DFT results

compound; symmetry; case; theory; remark; result
atomic H adsorbed on bare cubic TaN(100), distorted; -; coverage 0.65 per nm²; r2SCAN+rVV10; "distant slab atoms move, so it may depend on the cell's size; the thin slab distorts; the surface is metastable, as it has a lower form"; "total Bader charge summed over the adsorbate atoms, net of nuclear charge -0.48 e; ΔΦ_ads 0.19 eV; unsigned net spin moment of the adsorbate by Hirshfeld population analysis 0.00 Bohr magnetons"
breakdown of CH3NCH already adsorbed on Si/Ti-terminated Ti5Si3(0001) into CH3* and HCN*; -; -; rev-vdW-DF2; "this method missed its lab check; the program warned about an electronic state"; forward barrier E_a,fwd, referenced to the adsorbed reactant 1.11 eV
amorphous In-Ga-Zn oxide (In:Ga:Zn = 1:2:1); -; "O atom (of a hydroxyl; neighbours Ga at 1.92 Å (which has 4 O), Ga at 1.99 Å (5 O); H at 0.981 Å; 0.98 Å from the defect) at interstitial H (charge +1; as a hydroxyl; nearest metals Ga at 2.4 Å, Ga at 2.4 Å, Ga at 2.7 Å, Ga at 2.8 Å and Ga at 3.2 Å), 1 eV broadening, energy scale calibrated to ZnO's measured peak"; LAK with a full core hole on r2SCAN geometries; "not checked against measurements; a learned potential made the glass; includes a lasting rearrangement of the glass"; "O K-edge absorption cross section at the 1st of 2 peaks 1.39 Mb; O K-edge XAS peak cross-section (peak 2 of 2) 1.05 Mb"
hfac ligand loss from Rh(hfac)(CO)2* to give Rh(CO)2* and hfac* on Rh(211); -; hfac: hexafluoroacetylacetonate; harmonic transition-state theory on RPBE//rev-vdW-DF2; DFT didn't follow the whole path; "log10 of the forward rate constant in s⁻¹ at 200 °C 7.1; log10 of the forward rate constant in s⁻¹ at 300 °C 8.1; log10 of the forward rate constant in s⁻¹ at 400 °C 8.8; base-10 logarithm of the per-site reverse rate constant in s⁻¹ at 300 °C and unit coverages 8.2; log10 of the reactive uptake coefficient per gas-surface collision at T = 300 °C 0.0"
Ta; Im-3m, cubic; C atoms randomly occupying interstitial sites, c = 12.0/100 per lattice site, no phonons, direction-averaged; r2SCAN + Kubo-Greenwood on PBEsol geometries; not checked against measurements; "residual (zero-temperature) resistivity 65.7 micro-ohm cm; residual resistivity per unit defect concentration 5.5 μΩ cm per % of sites"
layered Ruddlesden-Popper perovskite Ca2TiO4; -; P42/ncm phase under +2% (001) epitaxial strain, Ruddlesden-Popper aristotype axes chosen so that a ≤ b; PBEsol on r2SCAN+rVV10 geometries; not checked against measurements; "average oxygen Born charge along a -2.86 e; mean oxygen dynamical effective charge along the b axis -2.86 e; mean O Born charge Z* parallel to the c axis -2.63 e"
C2H4 adsorbed on Si0.5Ge0.5(100)-(2×1), with one H on each dimer atom; -; coverage 0.82 per nm², intact; rev-vdW-DF2//r2SCAN+rVV10; "not checked against measurements; one random arrangement of the alloy; at best metastable, as a reacted form is lower in r2SCAN+rVV10"; adsorption energy (negative if bound) -0.16 eV
α-AlF3(01-12) with one added AlF3 unit; -; reaction Al* + 3 F* + NMe3(g) → AlF3(NMe3)(g) at the added Al atom (originally bonded to 5 F), 1.92 nm² cell; RPBE//r2SCAN+rVV10; not checked against measurements; overall reaction energy per atom removed 0.31 eV
(Mg, O)-codoped Al0.75Sc0.25N in the layered hexagonal structure (buckling fixed at zero, 4.17% cation and 4.17% anion substitution, respectively); -; 0 GPa, Al34Sc12Mg2N46O2 quasirandom supercell, single configuration; DFT (PBEsol); not checked against measurements; energy referenced to the wurtzite polymorph 72.9 meV per formula unit
the gas-phase dissociative electron attachment e⁻ + CrOBr → CrBr + O⁻; -; -; CCSD(T)//ωB97X-D3(BJ); "not checked against measurements; some of this molecule's thresholds have a large triples correction"; 0 K thermochemical threshold energy 3.74 eV
amorphous SiO2 with 4.1 OH per nm²; -; reaction O-H* + CoCp(CO)2 → O-Co(CO)2* + CpH (CoCp(CO)2 = dicarbonyl(cyclopentadienyl)cobalt), 1.45 nm² cell, gas at 10 Pa; transition-state theory on ωB97M-V//r2SCAN+rVV10; "r2SCAN+rVV10 missed its lab check on sticking probabilities; a lower path may exist; one patch of a glass that a learned potential made; other bonds change too; the slab has a lower form"; "common logarithm of the net per-site reaction rate in s⁻¹ at 150 °C, competition from other reactions ignored -12.9; common logarithm of the net per-site reaction rate in s⁻¹ at 250 °C, competition from other reactions ignored -10.5; common logarithm of the net per-site reaction rate in s⁻¹ at 350 °C, competition from other reactions ignored -8.9; common logarithm of the net per-site reaction rate in s⁻¹ at 450 °C, competition from other reactions ignored -7.7"
thermal ALD of Mo3Si on Si-terminated Mo3Si(110) from MoH2Cp2, then Si2Cl6, then H2; -; doses: 10 Pa for 2 s then 100 Pa for 10 s then 100 Pa for 10 s, with 5 s purges; a mean-field microkinetic model on optB88-vdW//rev-vdW-DF2 (worse than guessing on published processes); "this model missed its lab check; growth from the precursor alone may be false; the model has no sink for the precursor's carbon, so any that stays limits growth; no growth of Mo3Si, with solid C favoured; that may be false, as this functional puts deposition too far uphill"; "net growth per cycle (GPC) of Mo at 200 °C 0.00 atoms/nm²; net growth per cycle (GPC) of Si at 200 °C 0.00 atoms/nm²; net growth per cycle (GPC) of Mo at 300 °C 0.00 atoms/nm²; net growth per cycle (GPC) of Si at 300 °C 0.00 atoms/nm²; net growth per cycle (GPC) of Mo at 400 °C 0.020 atoms/nm²; net growth per cycle (GPC) of Si at 400 °C 0.012 atoms/nm²"
wurtzite ZnO; P63mc; F on O's site next to Li on Zn's site, charge 0; DFT (r2SCAN); -; "q_Bader(O) for one atom 2.4 Å from the defect center -1.30 e; mean Bader charge on 2 O atoms at 2.5 Å from the defect centre -1.30 e; mean Bader charge on 3 Zn atoms at 2.7 Å from the defect centre 1.29 e; mean Bader charge on 2 Zn atoms at 3.3 Å from the defect centre 1.27 e; mean Bader charge on 2 Zn atoms at 3.8 Å from the defect centre 1.27 e; mean Bader charge on 2 O atoms at 3.8 Å from the defect centre -1.27 e"
Si(nPr)(OMe)3 adsorbed on hydroxylated monoclinic HfO2(-111), with 2.3 terminal OH and 2.3 bridging OH per nm²; -; not dissociated, surface concentration 0.76E14 cm-2; r2SCAN+rVV10; -; "E_def(surface) 1.11 eV; E_def(adsorbate) 3.65 eV; E_int between the deformed adsorbate and surface -7.07 eV; E_c^nl contribution to E_ads -0.84 eV"
interstitial Ru in amorphous Ga2O3; -; charge -1 e, most stable site in each amorphous cell, cell-averaged; DFT (r2SCAN); "this method missed its lab check; a learned potential made the glass; charge or spin leaves the guest in some cells"; nearest-neighbour distance from Ru 1.96 Å
AlLi; Fd-3m, cubic; anti-site disordering, long-range order parameter S = 0.75, with 1 fully ordered and 0 fully disordered; DFT (PBEsol); -; "minimum interatomic distance r_min for Al-Al pairs 2.64 Å; d_min(Al–Li) 2.53 Å; minimum interatomic distance r_min for Li-Li pairs 2.62 Å"
alpha-Al2O3; -; Co interstitial, spin magnetic moments of 1 and 0 μB in charge states 0 and -1, respectively; hybrid DFT (HSE06); "one charge is never the lowest (negative U); a lower electronic state was found; one vibration describes it poorly; such barriers missed their lab check, and real ones can be far lower"; "classical activation energy for electron capture at charge 0, from the CC diagram 0.43 eV; nonradiative electron capture barrier in the Marcus approximation, charge state 0 before capture 0.15 eV"
rutile TiO2 with 2 Ti replaced by Y and 1 oxygen vacancy in a supercell of 8 formula units; -; most stable configuration found, (001)-oriented film, -2% in-plane biaxial strain, Imm2 symmetry; r2SCAN+rVV10; not checked against measurements; "normalised weight w_O at the valence band edge 0.98; CBM Ti fraction 0.93; CBM O fraction 0.06"
gas-phase reaction MoCl5 + cyclo[OSiH2OSiH2] → Mo(OSiH2OSiH2Cl)Cl4; -; "second reactant: a molecular model of a siloxane ring of two Si; surface modeled: silica"; r2SCAN-D4//ωB97X-D3(BJ); not checked against measurements; enthalpy change from reactants to products at 298 K -152.4 kJ/mol
second transition state in the aqueous cleavage of the Si-N bond of Si(NHSiH3)3-NH2 (a cluster model of silicon nitride) by water (helped by acetic acid); -; "3 further explicit waters, etchant at 1 mol/L, associative path; at this point: H transfer"; B3LYP-D4/C-PCM; -; "Si-N bond distance (bond to the leaving group) 2.051 Å; imaginary frequency magnitude 690 cm⁻¹"
CoSi2; Fm-3m, cubic; Pd interstitial; RPBE; not checked against measurements; "formation energy above that of the most favorable Pd site, at the Co-rich extreme where the formation energy of a native defect falls to zero 0.51 eV; formation energy above that of the most favorable Pd site, at the Si-rich extreme where the formation energy of a native defect falls to zero 1.41 eV; ΔE_f relative to the most stable Pd site (midpoint chemical potentials) 0.96 eV"
wurtzite GaN with Sr on 8.33% of the cation sites and Ti on 8.33% of the cation sites; -; stress-free, one quasi-random Ga40Sr4Ti4N48 cell, single domain; hybrid DFT (HSE06); the same calculation in r2SCAN+rVV10 missed its lab check; "piezoelectric strain constant d33 3.7 pm/V; piezoelectric strain constant d31 -1.6 pm/V; piezoelectric strain constant d15 -3.6 pm/V; d33,f of a substrate-clamped film along the c axis 2.64 pm/V"
substitutional N at the O site in amorphous Ga2O3; -; Ga–O bond distances of 1.84, 1.84 and 1.91 Å at this oxygen site before the defect is introduced; HISS; "a learned potential made the glass; not checked against measurements, and a related check on crystals missed; a single hole may be bound too weakly; one site in one model; may include the glass's own relaxation"; "(1+/0) donor level below the conduction band 3.07 eV; (0/1-) acceptor level below the conduction band 1.96 eV; (1+/0) donor level above the valence band 1.61 eV; (0/1-) acceptor level above the valence band 2.72 eV"
the reaction CH3NH2* → CH3* + NH2* on Hf/N-terminated HfN(100); -; -; r2SCAN+rVV10//rev-vdW-DF2; "not checked against measurements; the program warned about an electronic state"; reaction energy E_rxn, non-interacting separate adsorbates -1.37 eV